Calculated properties

Task: estimate the DFT (PBEsol) result for scheelite-type LaAsO4.
Answer: calculated E_g 4.11 eV

Task: estimate the DFT (PBEsol) result for rhombohedral NbV2S3 (space group R32).
Answer: E_f -1.04 eV per atom

Task: estimate the r²SCAN+D3(BJ) result for Ba2InO3Br (space group P4/nmm) (+1% biaxial strain in the (001) plane).
Answer: static ε_r 21.5

Q: What does HSE06 hybrid DFT give for tetragonal SrPdSi3 (space group I4mm)?
A: The N(E) within ~0.2 eV of E_F is 0.281 states/eV per atom, the Hill shear modulus is 47.85 GPa, the E_VRH is 122.7 GPa, the second-order elastic constant C11 is 142.1 GPa, the second-order elastic constant C12 is 69.69 GPa and the second-order elastic constant C13 is 67.88 GPa.

Task: estimate the HSE06 hybrid DFT result for YTi2N3 (space group P-3m1).
Answer: second-order elastic constant C33 474.1 GPa, second-order elastic constant C44 181.1 GPa, ν_VRH 0.237, longitudinal wave speed c_L in a polycrystal 8.930 km/s, S-wave velocity of the polycrystalline material 5.243 km/s and Debye characteristic temperature from elastic data 784.2 K

Task: estimate the r²SCAN+rVV10 result for Ti6SeO5 (space group P-62m) (-1% biaxial strain in the (10-10) plane).
Answer: atomic volume 10.7 A^3/atom

Q: What does DFT (PBEsol) give for CdZn3Se4 (space group R3m) (+2.4% biaxial strain in the (11-20) plane) (remark: without LO-TO splitting)?
A: The ω_max(Γ) is 223 cm⁻¹.

Task: estimate the SCAN result for trigonal CrHfAs2 (space group P-3m1) (-1% (0001) biaxial strain).
Answer: N(E) within ~0.4 eV of E_F 0.394 states/eV per atom and max. atomic spin moment m_s 3.237 μ_B

Task: estimate the HSE06 hybrid DFT result for monoclinic Cd2HgZnSe4 (space group Cm) (+1.6% equibiaxial strain in (001), other strain components zero).
Answer: min. optical phonon freq. at Γ (imag. as negative) 31.31 cm⁻¹

Q: What does HSE06 hybrid DFT give for triclinic Ca2HfZrGe2O10 (space group P-1)?
A: The E_f is -2.86 eV per atom.

Q: What does SCAN give for hexagonal YVB4 (space group P6/mmm)?
A: The E_f is -0.69 eV per atom.

Task: estimate the r2SCAN meta-GGA result for tetragonal AlLaSn (space group P4/nmm).
Answer: volumetric mass density 5.870 g/cc, mean nearest-neighbour distance 3.024 Å, lattice parameter a 4.691 Å, c 7.316 Å and average Al-site bond length (12 nearest neighbors) 3.169 Å

Task: estimate the DFT (PBEsol) result for CoNiCuAl3 (space group P3m1) (+1.6% biaxial strain in the (11-20) plane, other dimensions held).
Answer: electron-phonon coupling constant λ 0.218 and mean free path of electrons at 300 K 16.04 nm

Task: estimate the MACE-MPA-0+D3(BJ) (machine-learned potential) result for Be2AuGaSe4 (space group I-42m).
Answer: E_f -0.50 eV per atom

Task: estimate the SevenNet-0 (machine-learned potential) result for rhombohedral LaNiAgGa (space group R3m) (lattice parameters set to LaNiCuGa values).
Answer: min. optical phonon freq. at Γ (imag. as negative) 91.17 cm⁻¹

Task: estimate the HSE06 hybrid DFT result for HfZrSi2As2 (space group P4mm) (on the lattice of HfZrGe2As2).
Answer: calculated E_g 0.00 eV

Q: What does HSE06 hybrid DFT give for monoclinic Ba2N2F (space group C2/c) (-2% (001) biaxial strain) (remark: doubtful: a missing or small moment may come from starting with too little spin, or none)?
A: The calculated E_g is 0.00 eV.

Task: estimate the r2SCAN meta-GGA result for tetragonal Co2WAl (space group P4/mmm) (remark: without LO-TO splitting).
Answer: ω_max(Γ) 370 cm⁻¹

Q: What does DFT (PBEsol) give for Li2AgPO4 (space group I-42m) (remark: doubtful)?
A: The hole effective mass m_h* harmonically averaged over directions is 1.543 mₑ.

Q: What does PET-MAD-S 1.6 (machine-learned potential) give for tetragonal Sr2TeH2 (space group I4/mmm) (remark: without LO-TO splitting)?
A: The ω_max(Γ) is 933 cm⁻¹.

Q: What does HSE06 hybrid DFT give for SrCaZn2Cl8 (space group I-4) (+3.6% shear strain between [001] and [110])?
A: The calculated E_g is 5.94 eV.

Q: What does r2SCAN meta-GGA give for LaTi2Si2N (space group I4/mmm)?
A: The atomic volume is 17.6 A^3/atom.

Q: What does PET-OMat-S (machine-learned potential) give for La4RuAu (space group Cmmm)?
A: The atomic volume is 35.7 A^3/atom.

Q: What does HSE06+D3 give for monoclinic ordered Hf0.5Zr0.5Cl2 (space group Pm)?
A: The calculated E_g is 1.44 eV.